DFT results

* amorphous InGaZnO_x (In/Ga/Zn molar ratio 2/3/1), In atom (bonded to 4 O at 2.05 to 2.14 Å), defect-free quenched configuration #1: LAK on r2SCAN geometries (remark: such values missed their lab check, which had only other elements; a learned potential made the glass; the sign means little, as η is near 1) ¹¹⁵In NMR quadrupolar coupling parameter C_Q -189 MHz
* amorphous In-Ga-Zn oxide (In:Ga:Zn = 4:2:3), In atom (bonded to 6 O; 3.67 Å from the defect) at interstitial H (charge +1; as a hydroxyl; nearest metals Zn at 2.3 Å, In at 2.6 Å, In at 2.6 Å, Zn at 2.6 Å and In at 3.0 Å): HSE06 on r2SCAN geometries (remark: such values missed their lab check, which had only other elements; a learned potential made the glass; the structure isn't a minimum in HSE06; includes a lasting rearrangement of the glass) ¹¹⁵In NMR quadrupolar coupling parameter C_Q -237 MHz
* amorphous InGaZnO4, In atom (bonded to 6 O at 2.10 to 2.27 Å), defect-free, quenched sample 8: HSE06 on r2SCAN geometries (remark: such values missed their lab check, which had only other elements; a learned potential made the glass; the sign means little, as η is near 1) ¹¹⁵In NMR quadrupolar coupling parameter C_Q -156 MHz
* a-InZnO (In:Zn = 5:1), In atom (neighbours O at 2.09, 2.13, 2.18, 2.18 and 2.18 Å; H at 1.87 Å; nearest metal In at 3.13 Å; 1.87 Å from the defect) at an O vacancy holding one H (charge -1; as H on metal; the missing O was bonded to 3 In; nearest metals In at 1.9 Å, In at 2.0 Å, In at 2.4 Å, In at 2.7 Å and Zn at 4.0 Å): r2SCAN (remark: such values missed their lab check, which had only other elements; a learned potential made the glass; the structure isn't a minimum in HSE06; it may ionize in a larger cell; metals trap two of the electrons, and in HSE06 such forms are almost never as stable as charge +1) ¹¹⁵In NMR quadrupolar coupling parameter C_Q 152 MHz, asymmetry parameter η of the electric field gradient tensor 0.78